First-principles data

According to r2SCAN, rhombohedral Y5Ca3As4 (space group R-3m, No. 166) (non-spin-polarized) has a formation energy per atom of -1.16 eV per atom.
According to r²SCAN+D4, rhombohedral NbCuBr3Cl3 (space group R3, No. 146) has a formation energy per atom of -1.07 eV per atom.
At the r2SCAN level, tetragonal Cd2SiS4 (space group I-4, No. 82) shows a formation energy per atom of -0.78 eV per atom.
According to r2SCAN, orthorhombic CaSiN2 (space group Pbca, No. 61) has a formation energy per atom of -1.43 eV per atom.
At the r2SCAN level, HfTc3B (space group Pm-3m) shows a formation energy per atom of -0.20 eV per atom.
At the r²SCAN+rVV10 level, SnGeSi2H2 (space group P3m1) shows a formation energy per atom of 0.12 eV per atom.
At the r2SCAN level, monoclinic AcBa2N2I (space group Pc, No. 7) shows a formation energy per atom of -1.25 eV per atom.
According to r2SCAN, monoclinic Ga2(HPO3)3·4H2O (space group P2_1, No. 4) has a formation energy per atom of -1.52 eV per atom.
At the r2SCAN level, cubic Pd7Eu4Ge6 (space group Im-3m, No. 229) shows a formation energy per atom of -0.73 eV per atom.
At the r²SCAN+rVV10 level, rhombohedral YLiSe2 (space group R3m, No. 160) shows a formation energy per atom of -1.94 eV per atom.
At the r2SCAN level, rhombohedral SnInRh3Se2 (space group R-3m, No. 166) shows a formation energy per atom of -0.52 eV per atom.
Measurements on Pb3V2O8 (P21/c) find a formation enthalpy of -2374 kJ/mol (298 K). According to r²SCAN+rVV10, Pb3V2O8 (space group C2/c) has a formation energy per atom of -2.10 eV per atom.
At the r2SCAN level, cubic MgCaK2H6 (space group Fm-3m, No. 225) shows a formation energy per atom of -0.42 eV per atom.
According to r²SCAN+rVV10, Hf5Ge3C (space group P63/mcm) has a formation energy per atom of -0.89 eV per atom.
According to r2SCAN, tetragonal HfH (space group P4_2/mmc, No. 131) has a formation energy per atom of -0.44 eV per atom.
According to HSE06+D3, rhombohedral InCuP2Se6 (space group R3, No. 146) has a formation energy per atom of -0.30 eV per atom.